Calculated properties

formula & system & method & remark & result \\
\hline
amorphous InGaZnO4 with a low mass density of 5.24 g cm⁻³ & Zn atom (bonded to 4 O; 3.34 Å from the defect) at interstitial H (charge -1; as H on metal; nearest metals In at 1.8 Å, In at 1.9 Å, Zn at 2.8 Å, Zn at 3.0 Å and Zn at 3.3 Å) & r2SCAN & such values missed their lab check; a learned potential made the glass; usually not the lowest form at this charge; includes a lasting rearrangement of the glass; the sign means little, as η is near 1 & ⁶⁷Zn quadrupole coupling C_Q (eQV_zz/h) -14.0 MHz; electric field gradient asymmetry parameter 0.94 \\
amorphous mixed oxide of indium, gallium and zinc in the atomic proportions 1:1:2 & Zn atom (bonded to 4 O at 1.92 to 2.00 Å), defect-free quenched configuration #5 & r2SCAN & such values missed their lab check; a learned potential made the glass & ⁶⁷Zn quadrupole coupling C_Q (eQV_zz/h) 24.0 MHz; electric field gradient asymmetry parameter 0.61 \\
amorphous mixed oxide of indium, gallium and zinc in the atomic proportions 1:3:6 & Zn atom (bonded to 3 O; to 4 O without the defect; 2.49 Å from the defect) at an O vacancy holding two H (charge +2; as one H on metal and a hydroxyl; the missing O was bonded to 1 In, 1 Ga and 1 Zn; nearest metals Ga at 2.1 Å, Zn at 2.5 Å, In at 2.7 Å, Zn at 3.3 Å and Ga at 3.5 Å) & r2SCAN & such values missed their lab check; a learned potential made the glass & ⁶⁷Zn quadrupole coupling C_Q (eQV_zz/h) 47.8 MHz; electric field gradient asymmetry parameter 0.61 \\
amorphous InZnO_x (In/Zn = 1/5) & Zn atom (bonded to 4 O at 1.92 to 2.01 Å), defect-free quenched configuration #2 & LAK on r²SCAN geometries & such values missed their lab check; a learned potential made the glass & ⁶⁷Zn quadrupole coupling C_Q (eQV_zz/h) -9.6 MHz \\